{"formula": "Al(OMe)3 adsorbed on α-cristobalite SiO2(101) with 4.9 single silanols per nm²", "case": "coverage 0.61 per nm², intact", "xc": "HSE06-D3//r2SCAN+rVV10", "remark": "the same calculation in r2SCAN+rVV10 missed its lab check; counts from the monomer, though the vapour can be largely dimers", "adsorption energy (negative if bound) [eV]": -1.94}
{"formula": "H2O adsorbed on a clean 4H-SiC (11-20) slab", "case": "0.93 intact molecules per nm²", "xc": "HSE06-D3//r2SCAN+rVV10", "remark": "the same calculation in r2SCAN+rVV10 missed its lab check; the search probably missed a loosely bound state; at best metastable, as a reacted form is lower in r2SCAN+rVV10", "adsorption energy (negative if bound) [eV]": 2.07}
{"formula": "HF on chlorinated monoclinic HfO2(-111) with 2.3 singly coordinated (terminal) and 6.9 bridging Cl per nm²", "case": "0.76 intact molecules per nm²", "xc": "r2SCAN+rVV10", "remark": "not checked against measurements; at best metastable, as a reacted form is lower in r2SCAN+rVV10", "adsorption energy (negative if bound) [eV]": -0.38}
{"formula": "CO adsorbed on Ir(111) precovered with 3.9 C per nm²", "case": "1.03 nm² cell", "xc": "optB88-vdW//rev-vdW-DF2", "remark": "the same calculation in rev-vdW-DF2 missed its lab check on clean surfaces; the search may have missed a lower arrangement of the layer", "adsorption energy (negative if bound) [eV]": -1.99, "change in adsorption energy from the clean surface (positive if weaker) [eV]": 0.14}
{"formula": "CF2 precursor or reactant on an unpassivated monoclinic ZrO2(-111) surface", "case": "0.75 intact molecules per nm²", "xc": "ωB97M-V//r2SCAN+rVV10", "remark": "not checked against measurements; partly dissociated, with a bond stretched by over 18%; at best metastable, as a reacted form is lower in r2SCAN+rVV10; a bond of the surface opens", "adsorption energy (negative if bound) [eV]": -1.94}
{"formula": "CH4 adsorbed on fluorinated α-Al2O3(0001), with 15.3 bridging F per nm²", "case": "coverage 0.73 per nm², intact", "xc": "ωB97M-V//r2SCAN+rVV10", "remark": "not checked against measurements", "adsorption energy (negative if bound) [eV]": -0.12}
{"formula": "PH3/Si(100)-p(2×2), clean surface with buckled dimers", "case": "0.85 intact molecules per nm²", "xc": "RPBE-D3//r2SCAN+rVV10", "remark": "the same calculation in r2SCAN+rVV10 missed its lab check", "adsorption energy (negative if bound) [eV]": -1.08}
{"formula": "Ta(NMe2)5 adsorbed on W(110), with half a layer of O in threefold hollows (2×1)", "case": "0.88 intact molecules per nm²", "xc": "vdW-DF2", "remark": "not checked against measurements", "adsorption energy (negative if bound) [eV]": -0.98}
{"formula": "N2O on clean MgO(100)", "case": "0.71 intact molecules per nm²", "xc": "r2SCAN+rVV10", "adsorption energy (negative if bound) [eV]": -0.33}
{"formula": "CH3CHNCH3 adsorbed on Cu(111)", "xc": "rev-vdW-DF2", "remark": "this method missed its lab check", "adsorption energy (negative if bound) [eV]": -0.72, "formation energy (against CH4(g), NH3(g) and H2(g)) [eV]": 2.74}
{"formula": "GaEt3 adsorbed on bare Ge(100), with buckled dimers (p(2×2))", "case": "coverage 0.78 per nm², intact", "xc": "r2SCAN+rVV10", "remark": "this method missed its lab check; at best metastable, as a reacted form is lower in r2SCAN+rVV10", "adsorption energy (negative if bound) [eV]": -1.25}
{"formula": "CH3Br on Al-terminated Al3Ti(110)", "xc": "r2SCAN+rVV10//rev-vdW-DF2", "remark": "the same calculation in rev-vdW-DF2 missed its lab check", "adsorption energy (negative if bound) [eV]": -0.38, "formation energy (against CH4(g), HBr(g) and H2(g)) [eV]": 0.47}
{"formula": "ZnMe2 adsorbed on Si0.5Ge0.5(100)-(2×1), with one H on each dimer atom", "case": "0.82 intact molecules per nm²", "xc": "rev-vdW-DF2//r2SCAN+rVV10", "remark": "not checked against measurements; one random arrangement of the alloy; at best metastable, as a reacted form is lower in r2SCAN+rVV10", "adsorption energy (negative if bound) [eV]": -0.33}
{"formula": "octafluorocyclobutane adsorbed on hydroxylated anatase TiO2(001), with 4.7 terminal OH per nm²", "case": "0.78 intact molecules per nm²", "xc": "HSE06-D3//r2SCAN+rVV10", "remark": "not checked against measurements; the real surface's reconstruction is left out", "adsorption energy (negative if bound) [eV]": -0.38}
{"formula": "AlI adsorbate on the NiAl(110) slab with mixed Al–Ni termination and a pre-existing I adlayer of 3.2 atoms/nm²", "case": "in-plane cell area 0.94 nm²", "xc": "r2SCAN+rVV10//rev-vdW-DF2", "remark": "the same calculation in rev-vdW-DF2 missed its lab check on clean surfaces", "adsorption energy (negative if bound) [eV]": -3.16, "change in adsorption energy from the clean surface (positive if weaker) [eV]": -0.21}
{"formula": "Ru(acac)2(CO)2 adsorbed on Ru(0001) precovered with 5.7 NH per nm²", "case": "1.59 nm² cell, acac: acetylacetonate", "xc": "RPBE//rev-vdW-DF2", "remark": "the same calculation in rev-vdW-DF2 missed its lab check on clean surfaces", "adsorption energy (negative if bound) [eV]": 1.32, "change in adsorption energy from the clean surface (positive if weaker) [eV]": 0.80}
{"formula": "WF6 on O-precovered Mo(110) (half monolayer, threefold hollows, 2×1 periodicity)", "case": "0.89 intact molecules per nm²", "xc": "rev-vdW-DF2", "remark": "not checked against measurements", "adsorption energy (negative if bound) [eV]": -0.42}
{"formula": "H2Se adsorbed on monolayer MoS2 (freestanding)", "case": "0.72 intact molecules per nm²", "xc": "ωB97M-V//r2SCAN+rVV10", "remark": "not checked against measurements", "adsorption energy (negative if bound) [eV]": -0.21}
{"formula": "PH3 adsorbed on bare bixbyite-structured Y2O3(111)", "case": "0.52 intact molecules per nm²", "xc": "RPBE-D3//r2SCAN+rVV10", "remark": "not checked against measurements", "adsorption energy (negative if bound) [eV]": -0.57}
{"formula": "amorphous Si3N4 with 4.3 NH2 and 4.3 NH per nm², with adsorbed HCOOH", "case": "0.86 intact molecules per nm²", "xc": "rev-vdW-DF2//r2SCAN+rVV10", "remark": "not checked against measurements; one small patch, and a learned potential made the glass; the surface is metastable, as it has a lower form", "adsorption energy (negative if bound) [eV]": -0.95}
{"formula": "SiH(CH3)3/Ni(111)", "xc": "RPBE//rev-vdW-DF2", "remark": "the same calculation in rev-vdW-DF2 missed its lab check", "adsorption energy (negative if bound) [eV]": 0.27, "formation energy (against CH4(g), SiH4(g) and H2(g)) [eV]": 1.25}
{"formula": "(2,4-dimethylpentadienyl)(ethylcyclopentadienyl)ruthenium adsorbed on bare RuAl(110)", "case": "1.00 intact molecules per nm²", "xc": "r2SCAN+rVV10", "remark": "this method missed its lab check; partly dissociated, with a bond stretched by over 18%", "adsorption energy (negative if bound) [eV]": -2.90}
{"formula": "AlMe2Cl adsorbed on fluorinated β-Ga2O3(010), with 2.9 terminal F and 8.7 bridging F per nm²", "case": "0.73 intact molecules per nm²", "xc": "RPA@PBEsol//r2SCAN+rVV10", "remark": "not checked against measurements; counts from the monomer, though the vapour can be largely dimers; the surface is metastable, as it has a lower form; at best metastable, as a reacted form is lower in r2SCAN+rVV10", "adsorption energy (negative if bound) [eV]": -2.01}
{"formula": "H2S adsorbate on an AlN(10-10) slab whose top Al each carry one F and whose top N each carry one H", "case": "1.08 intact molecules per nm²", "xc": "rev-vdW-DF2//r2SCAN+rVV10", "remark": "not checked against measurements", "adsorption energy (negative if bound) [eV]": -0.42}
{"formula": "SiH2Cl2 adsorbate on the silicon-terminated (111) face of C54-structured TiSi2 already covered by 8.8 additional silicon atoms per square nanometer", "case": "in-plane cell area 1.36 nm²", "xc": "rev-vdW-DF2", "remark": "this method missed its lab check on clean surfaces", "adsorption energy (negative if bound) [eV]": -0.36}
{"formula": "N2H4 adsorbed on bare Rh(111)", "case": "coverage 1.01 per nm², intact", "xc": "vdW-DF2", "remark": "the same calculation in r2SCAN+rVV10 missed its lab check", "adsorption energy (negative if bound) [eV]": -1.03}
{"formula": "hydroxylated rutile SnO2(110) with 4.7 terminal OH and 4.7 bridging OH per nm², with F2 adsorbed", "case": "0.78 intact molecules per nm²", "xc": "rev-vdW-DF2//r2SCAN+rVV10", "remark": "not checked against measurements; depends on the slab's thickness; at best metastable, as a reacted form is lower in r2SCAN+rVV10", "adsorption energy (negative if bound) [eV]": -0.35}